Simulation summary

compound	symmetry	system	theory	remark	result
BaTeI	Immm	(010) surface, 9.7 Å film	DFT (PBEsol)	-	calculated energy gap 1.01 eV
BaLaPd2P2	P-3m1	(11-20) surface, 6.3 Å film	DFT (r2SCAN)	-	γ_surf 1.14 J m⁻²
Mg2PdBi	P4/mmm	-	r2SCAN+SOC	-	DOS near EF (about ±0.4 eV) 0.351 states/eV per atom
Be6CdHgS8	F-43m, cubic	-	DFT (PBEsol)	-	me* 0.22 m_0
Co2GeLaN	Cmcm, orthorhombic	-	DFT (LDA)	doubtful: it includes the strain energy of another functional's geometry	formation energy from the elements -0.82 eV/atom
sanmartinite (O4WZn)	-	Sc-on-Zn substitution (Sc(Zn)), doped with 25% scandium	DFT (r2SCAN)	-	net spin magnetic moment per cell 1 μB; maximum site-projected spin moment 0.199 μB
ClLaSe	Pnma, orthorhombic	-	TASK	-	calculated energy gap 2.39 eV
MAX-phase CGaMo2	-	Ta-on-Mo substitution (Ta(Mo)), 1 out of 16	r2SCAN+rVV10	doubtful: it includes the strain energy of another functional's geometry	substitutional energy -0.85 eV